Simulation summary

crystal  space group  functional  remark  result
Pb7SnS6Se2  P2/m  MACE-MPA-0 (machine-learned potential)  without LO-TO splitting  highest Γ-point phonon frequency 245 1/cm
Mo2Cr3Fe  R-3m  PBEsol+DMFT  -  maximum PM-phase persistent d-shell moment 0.525 μ_B; largest instantaneous d-shell magnetic moment 1.947 μ_B; effective mass enhancement 1.325
Fe5Co3B8  Cm  GGA-PBEsol  -  mean atomic volume 7.7 A^3/atom
Er2CuO4  I4/mmm  PBEsol+SOC  -  density of states within about 0.2 eV of the Fermi energy 0.876 states/eV per atom; largest on-site spin moment 2.721 μ_B; magnitude of the largest atomic orbital magnetic moment 3.317 μ_B